r2SCAN with the coupling to phonons predicts that L12 Pt3Pb in Pm-3m, #221 has a r2SCAN Sommerfeld coefficient of 3.57 mJ/(mol K²).